Calculated properties

TiMo₃S₂Se₆ [P3m1] by LDA => average DOS within approximately ±0.4 eV of the Fermi level 0.174 states/eV per atom
Au₁₄AgAl [P4/mmm], neutral aluminum-on-gold antisite defect (Al_{Au}) (site 3 of 5), supercell of 32 atoms by v2-sregTM => average DOS within approximately ±0.4 eV of the Fermi level 0.307 states/eV per atom
Ir6InAl [P4/mmm], Co substituting for Ir (next to 4 In and 8 Ir), 1 in 24 by PBEsol => average DOS within approximately ±0.4 eV of the Fermi level 0.994 states/eV per atom, spin polarization P close to the Fermi level -3.93 %, net spin magnetisation per cell 1.071 μB, maximum local spin moment 0.985 μB
AgSn₂TeSe₃ [R3̄m] by HSE12s => average DOS within approximately ±0.4 eV of the Fermi level 0.360 states/eV per atom
antiperovskite Sc3InN [Pm-3m] by PBEsol => average DOS within approximately ±0.4 eV of the Fermi level 0.462 states/eV per atom
H-phase Ti₂AlC, platinum substituting for titanium (Pt_{Ti}), 25% Pt substitution by HSEsol => average DOS within approximately ±0.4 eV of the Fermi level 0.356 states/eV per atom
NbCo₄Ni [F4̄3m], neutral niobium monovacancy (V_{Nb}), supercell of 24 atoms by PBEsol => average DOS within approximately ±0.4 eV of the Fermi level 1.415 states/eV per atom, spin polarization P close to the Fermi level -58.91 %, net spin magnetisation per cell 22.26 μB, maximum local spin moment 1.435 μB
La6In2NO [Fm-3m] by HSE06 => average DOS within approximately ±0.4 eV of the Fermi level 0.401 states/eV per atom
Y2IrRh [P4/mmm], neutral Y-on-Ir antisite, 32-atom cell by mBEEF => average DOS within approximately ±0.4 eV of the Fermi level 0.457 states/eV per atom
A15 V3Ir [Pm-3n], Mg substituting for V, 1 in 24 by PBEsol => average DOS within approximately ±0.4 eV of the Fermi level 0.775 states/eV per atom
CuZn₂GaSe₄ [R3m], neutral selenium monovacancy (V_{Se}) (next to 1 Ga and 3 Zn), supercell of 32 atoms by LDA => average DOS within approximately ±0.4 eV of the Fermi level 0.203 states/eV per atom
MnPdTe₂ [R3m], phosphorus substituting for tellurium (P_{Te}) (next to 3 Mn and 1 Pd), on 1 of 14 sublattice sites by rVV10 => average DOS within approximately ±0.4 eV of the Fermi level 0.532 states/eV per atom, spin polarization P close to the Fermi level 21.43 %, net spin magnetisation per cell 23.97 μB, maximum local spin moment 3.788 μB